Simulation summary

m-HfO₂, C_O defect, O site, CN = 3 (Hf), d_avg = 2.08 Å, M = 0 μB (q = +4), 1 μB (q = +3), metastable at q = +4
functional: DD-r2SCAN
remark: it has rearranged away from the named sites; such barriers missed their lab check, and real ones can be far lower
Marcus-theory energy barrier to electron capture, initial charge +4: 1.00 eV

wurtzite zinc monoxide, K on the Zn site, net spin 1 μB at charge 0 and 0 μB at charge -1
functional: DD-r2SCAN
remark: from an extrapolated curve; such barriers missed their lab check, and real ones can be far lower
Marcus-theory energy barrier to electron capture, initial charge 0: 0.71 eV
classical hole capture barrier at charge -1 from the configuration coordinate diagram: 0.00 eV
nonradiative hole capture barrier in the Marcus approximation, charge state -1 before capture: 0.00 eV

beta-Si₃N₄ [P6₃/m], Nb_Si defect, net spin moment: 1 μB for charge 0, 2 μB for charge -1
functional: HISS
remark: such barriers missed their lab check, and real ones can be far lower
Marcus-theory energy barrier to electron capture, initial charge 0: 0.57 eV

diamond cubic Si [Fd-3m], N on Si's site, net spin 0 μB at charge +1 and 1 μB at charge 0
functional: HISS
remark: the carrier changes its orbital on the way; other motions may carry the capture; one vibration describes it poorly; such barriers missed their lab check, and real ones can be far lower
nonradiative hole capture barrier in the Marcus approximation, charge state 0 before capture: 0.00 eV

wurtzite GaN [P63mc], interstitial Mo, net spin 0 μB at charge +4 and 1 μB at charge +3, in a metastable form at charge +3
functional: DD-r2SCAN
remark: a lower electronic state was found; such barriers missed their lab check, and real ones can be far lower
Marcus-theory energy barrier to electron capture, initial charge +4: 0.46 eV
classical hole capture barrier at charge +3 from the configuration coordinate diagram: 0.00 eV
nonradiative hole capture barrier in the Marcus approximation, charge state +3 before capture: 0.00 eV

indium gallium zinc oxide (InGaZnO₄) [P2/m], Oᵢ defect, ordered cations, spin moment of 1 μB in the +1 charge state and 0 μB in the 0 charge state
functional: DD-r2SCAN
remark: from an extrapolated curve; such barriers missed their lab check, and real ones can be far lower
Marcus-theory energy barrier to electron capture, initial charge +1: 0.31 eV
classical hole capture barrier at charge 0 from the configuration coordinate diagram: 0.00 eV
nonradiative hole capture barrier in the Marcus approximation, charge state 0 before capture: 0.01 eV

4H-SiC, Ag_Si defect, h configuration on the Si sublattice, M(q = 0) = 3 μ_B, M(q = -1) = 2 μ_B
functional: r2SCAN
remark: the spin is unsure; such barriers missed their lab check, and real ones can be far lower
Marcus-theory energy barrier to electron capture, initial charge 0: 1.45 eV
classical hole capture barrier at charge -1 from the configuration coordinate diagram: 1.01 eV
nonradiative hole capture barrier in the Marcus approximation, charge state -1 before capture: 0.88 eV

w-AlN, N_Al defect, net spin moment: 1 μB for charge +1, 0 μB for charge 0
functional: DD-r2SCAN
remark: other motions may carry the capture; the carrier changes its orbital on the way; such barriers missed their lab check, and real ones can be far lower
Marcus-theory energy barrier to electron capture, initial charge +1: 1.30 eV

zinc-blende SiGe, Rh_Si defect, ordered-alloy cell, N↑ − N↓ equivalent to 0 μB with defect charge +1 and 1 μB with defect charge 0
functional: HSE06
remark: the same atoms are lower as another defect; such barriers missed their lab check, and real ones can be far lower
Marcus-theory energy barrier to electron capture, initial charge +1: 0.36 eV
nonradiative hole capture barrier in the Marcus approximation, charge state 0 before capture: 0.19 eV

bixbyite In2O3 [Ia-3], Li on In's site, on the In site with 6 O neighbours at a mean 2.19 Å, net spin 1 μB at charge +1 and 0 μB at charge 0
functional: DD-r2SCAN
remark: the same atoms are lower as another defect; the carrier changes its orbital on the way; the host also self-traps holes; such barriers missed their lab check, and real ones can be far lower
nonradiative hole capture barrier in the Marcus approximation, charge state 0 before capture: 0.00 eV

monoclinic Ga₂O₃, Hg_Ga defect, on Ga bonded to 6 O at 2.00 Å on average, magnetization 1 μB per cell at charge 0 and 0 μB per cell at charge -1
functional: HISS
remark: the host also self-traps holes; such barriers missed their lab check, and real ones can be far lower
nonradiative hole capture barrier in the Marcus approximation, charge state -1 before capture: 0.20 eV

HfZrO4 [Pc], Co on Hf's site, net spin 3 μB at charge -2 and 2 μB at charge -3
functional: r2SCAN
remark: a real capture probably passes through an excited state; the host also self-traps holes; from an extrapolated curve; such barriers missed their lab check, and real ones can be far lower
nonradiative hole capture barrier in the Marcus approximation, charge state -3 before capture: 2.32 eV

sinoite (Si₂N₂O), V_Si defect, net spin moment: 0 μB for charge 0, 1 μB for charge -1, metastable defect configuration for charge 0
functional: HSE06
remark: a lower electronic state was found; one charge is never the lowest (negative U); such barriers missed their lab check, and real ones can be far lower
nonradiative hole capture barrier in the Marcus approximation, charge state -1 before capture: 0.05 eV

alpha-quartz SiO2 [P3221], Mg on Si's site next to interstitial H, net spin 0 μB at charge +1 and 1 μB at charge 0, in a metastable form at charge 0
functional: HSE06
remark: it has rearranged away from the named sites; a lower electronic state was found; one vibration describes it poorly; such barriers missed their lab check, and real ones can be far lower
Marcus-theory energy barrier to electron capture, initial charge +1: 0.32 eV
classical hole capture barrier at charge 0 from the configuration coordinate diagram: 0.35 eV
nonradiative hole capture barrier in the Marcus approximation, charge state 0 before capture: 0.29 eV

diamond (C), Cu_C defect, net spin moment: 2 μB for charge -1, 1 μB for charge -2
functional: HSE06
remark: the carrier changes its orbital on the way; such barriers missed their lab check, and real ones can be far lower
Marcus-theory energy barrier to electron capture, initial charge -1: 2.26 eV

diamond-cubic Ge [Fd-3m], Au on Ge's site, net spin 0 μB at charge +1 and 1 μB at charge 0
functional: HSE06
remark: the spin is unsure; such barriers missed their lab check, and real ones can be far lower
Marcus-theory energy barrier to electron capture, initial charge +1: 2.14 eV
nonradiative hole capture barrier in the Marcus approximation, charge state 0 before capture: 0.00 eV